TlNiO3 in Pnma, #62 was studied in DFT (r2SCAN), where its magnetic moment equals 0.20 μ_B/atom.
Within DFT (r2SCAN), Ag15MgCd8AlGe7Se32(10-1) surface in P1, #1 is found to have a γ_surf of 0.36 J/m^2.
Within DFT (r2SCAN), BaAcSiO3N(101) surface in Pnma, #62 is found to have an adsorption energy of the undissociated H2 molecule with the r²SCAN meta-GGA of -0.11 eV.
Within DFT (r2SCAN), ordered Ge0.5Si0.5O2 in C2, #5 is found to have a shear elastic modulus of 29 GPa and a Young's modulus of 66 GPa.
Experimentally, CaMg(CO3)2 (dolomite, R-3) has a density of 2.85 g/cm³. Within DFT (r2SCAN), CaMg(CO3)2 in Pnnm, #58 is found to have a mass density of 2.74 g/cm^3 and an E_coh of 5.85 eV per atom.
Within r2SCAN+rVV10, Sn6Nb5Se16 in C2, #5 is found to have a maximum on-site magnetic moment of 0.52 μB, a μ0M of 0.00 T, a magnitude of the spin polarisation of the Fermi-level density of states of 0.00 % and an energy change from FM to the most stable non-FM ordering of -9 meV per magnetic atom.
HfOS in P213, #198 was studied in DFT (r2SCAN), where its volume per atom equals 15.3 Å3/atom.
Within r2SCAN+rVV10, Sc5SiTe5 in C2/m is found to have a shear elastic modulus of 40 GPa and a Young's modulus of 99 GPa.